Computed values

Nb2CSb2 [R-3m] | HSE06 hybrid DFT | calculated E_gap 0.00 eV
MgMn3TiO8 [C2/m] | r2SCAN+U | shear modulus G 58.9 GPa | E-modulus 149 GPa | Poisson's ratio σ 0.26 | calculated density 3.98 g/cm³ | bulk modulus B 93.3 GPa | universal anisotropy index A^U 2.7
BaPt₄Si₄ [I4/m] | r2SCAN meta-GGA | ε″ (interband, 3 eV) 17 | ε″ (interband, 5 eV) 7.9
C₁₂H₁₁N₅O [P2₁] | r2SCAN+rVV10 | first-order pressure coefficient of the electronic gap -55.7 meV/GPa | calculated change in band gap per unit volumetric strain 0.75 eV | calculated slope of the minimum direct gap vs. ln(V/V0) 0.85 eV | bulk modulus B 13.5 GPa
Tl₄CrBr₇ [C2/m] | r2SCAN+U+rVV10 | 6s-projected electron count per Tl site in the occupied bands 1.9 | Tl 6s-band center vs. EF (occupied states) -3.65 eV | 6p-projected electron count per Tl site in the occupied bands 0.9 | 3d-projected electron count per Cr site in the occupied bands 4.6 | Cr 3d-band center vs. EF (occupied states) -2.75 eV | 4p-projected electron count per Br site in the occupied bands 5.3
C₉H₆FeO₈ [P-1] | r2SCAN+rVV10 | EFG tensor eigenvalue Vzz for Fe 2.69 ×10²¹ V/m² | asymmetry parameter of the electric field gradient at Fe 0.36
Ca₂GeB₂O₇ [P-42₁m] | r2SCAN shifted to the HSE06 gap | long-wavelength index of refraction 1.73 | clamped-ion dielectric permittivity ε(∞) 2.99 | index of refraction n for 589 nm light 1.74 | long-wavelength birefringence 0.003 | birefringence (λ = 589 nm) 0.004 | reciprocal dispersive power 68
ScMgCu₂ [Fm-3m] | r2SCAN meta-GGA | enthalpy of formation -0.20 eV atom⁻¹
SnP₄O₁₁ [Cmce] | r2SCAN meta-GGA | 2p-projected electron count per O site in the occupied bands 4.8 | O 2p-band center vs. VBM (occupied states) -4.11 eV
ordered V₃Ga₀.₅Al₀.₅ [Pm-3] | r2SCAN meta-GGA | unscreened intraband plasma energy 2.52 eV | energy of the lowest plasmon mode 18.75 eV | αs (opaque sample) 41 % | light transmittance τv of a 10 nm layer 16 % | mean ε2 over 800–2500 nm (interband only, no Drude term) 44
Tl₃U₃TiS₈ [R-3m] | r2SCAN+rVV10 | mean atomic volume 26.9 A^3/atom
CaBi₂B₄O₁₀ [P-1] | r2SCAN meta-GGA | energy above the hull (EAH) 0.0 meV/atom | cohesive energy 5.90 eV atom⁻¹ | calculated density 5.45 g/cm³ | spin-orbit-corrected formation energy per atom -2.321 eV atom⁻¹